DFT results

TiHfSrBaO₆ in Pmmm, orthorhombic, (100) biaxial strain, ε_∥ = +2%, ε_⊥ = 0 | DFT (PBEsol) | effective mass of electrons 0.66 m0
ordered In₁.₅Al₀.₅O₃ in R3, rhombohedral | DFT (PBE) | effective mass of electrons 0.22 m0
Ti₂HfPb₃O₉ in Cmmm, orthorhombic | DFT (PBE) (remark: doubtful) | effective mass of electrons 0.71 m0
ordered AlAs₀.₅Sb₀.₅ in Pmn2₁, orthorhombic, -3% uniaxial deformation along [010] | DFT (PBEsol) | effective mass of electrons 0.33 m0
HfTi3O8 in Cmmm, +1.5% biaxial strain in the (010) plane | DFT (PBEsol) (remark: doubtful) | effective mass of electrons 1.03 m0
ordered Sn₀.₇₅Ge₀.₂₅O₂ in P2, monoclinic, -1% uniaxial deformation along [010] | DFT (PBE) | effective mass of electrons 0.13 m0
GaIn₂ScN₄ in Cm, monoclinic | DFT-LDA | effective mass of electrons 0.15 m0
WHg₂O₄ in C2/c, monoclinic | r²SCAN+rVV10 | effective mass of electrons 0.56 m0
TaNbAs2O10 in Pm, on the lattice of TaNbV2O10 | mBJ | effective mass of electrons 0.48 m0
PbGeZr₂O₆ in P4/mmm, tetragonal | DFT (PBEsol) (remark: doubtful) | effective mass of electrons 0.28 m0
MgGeN₂ in R3̄m, rhombohedral | DFT (PBE) (remark: doubtful: the gap is so narrow that the bands may be inverted) | effective mass of electrons 0.18 m0
ordered In₀.₆₂₅Al₀.₃₇₅N in C2/m, monoclinic, (010) biaxial strain, ε_∥ = +1%, ε_⊥ = 0 | SCAN | effective mass of electrons 0.15 m0
MgZnO2 in P4/mmm, +2% uniaxial strain along [100] | DFT (PBE) | effective mass of electrons 0.25 m0
Nb₂LiRbO₆ in R3, rhombohedral | DFT (PBE) (remark: doubtful) | effective mass of electrons 2.20 m0
SnHfS₄ in P3̄m1, trigonal, pressurized to 1 GPa | GLLB-SC | effective mass of electrons 0.46 m0
CaLi₂GeO₄ in I4̄2m, tetragonal, biaxial ε_∥ = -1%, (001) plane | PW91 | effective mass of electrons 0.48 m0